With DFT (r2SCAN), we obtain for BaNi$_3$Ge$_2$ (P6$_3$/mmc) a mean Bader charge (Ba) of 1.19 e, a mean Bader charge (Ni) of -0.19 e and a mean Bader charge (Ge) of -0.31 e. With DFT (r2SCAN), we obtain for Y$_4$PdCu$_3$ (Pmm2) an interband ε2 (0.5 eV) of 65, an interband ε2 (0.75 eV) of 56, an interband ε2 (1 eV) of 39, an interband ε2 (1.25 eV) of 29, an interband ε2 (1.5 eV) of 22 and an interband ε2 (2 eV) of 11. Calculations on RbKSiOSeS (P$\bar{1}$) with r²SCAN+rVV10 yield a quadrupole coupling size (O) of 4.00 MHz, a highest NQR line (O) of 1.09 MHz, a field gradient Vzz (Se) of 25.1 ×10²¹ V/m², a field gradient's asymmetry (Se) of 0.29, a field gradient Vzz (S) of 10.7 ×10²¹ V/m² and a field gradient's asymmetry (S) of 0.14. Calculations on Ca3BN3 (P4/mmm) with r²SCAN shifted to the HSE06 gap yield a refractive index at long wavelengths of 2.20, an electronic permittivity of 4.85, a refractive index at 589 nm of 2.40, a birefringence at long wavelengths of 0.414, a birefringence at 589 nm of 0.496 and an onset of direct absorption at 1 per μm of 2.25 eV. With DFT (r2SCAN), we obtain for Ta$_2$Rh$_5$Ga (Pbam) a mean Bader charge (Ta) of 1.57 e, a mean Bader charge (Rh) of -0.72 e and a mean Bader charge (Ga) of 0.46 e. With DFT (r2SCAN), we obtain for Eu$_2$SiO$_4$(CO$_3$) (P$\bar{1}$) an electrons per atom (filled shells, Eu 5d) of 1.1, a band centre from the valence band top (filled shells, Eu 5d) of -3.43 eV, an electrons per atom (filled shells, Eu 4f) of 6.2, a band centre from the valence band top (filled shells, Eu 4f) of -1.07 eV, an electrons per atom (filled shells, Si 3p) of 0.9 and a band centre from the valence band top (filled shells, Si 3p) of -4.08 eV. With DFT (r2SCAN), we obtain for Sr$_2$AuIn$_2$ (Amm2) a mean Bader charge (Sr) of 1.33 e, a mean Bader charge (Au) of -1.22 e and a mean Bader charge (In) of -0.72 e. With DFT (r2SCAN), we obtain for Ti3Fe8In (R3m) a shear modulus of 85.3 GPa, a Young's modulus of 212 GPa, a Poisson ratio of 0.25, a density of 7.19 g/cm³, a hydrostatic bulk modulus of 139 GPa and a universal anisotropy index of 0.23.